| Crystal | Symmetry | Theory | Bulk modulus K [GPa] |
|---|---|---|---|
| ScHfAu$_{4}$Si$_{2}$ | Amm2, #38 | GGA-PBEsol | 154 |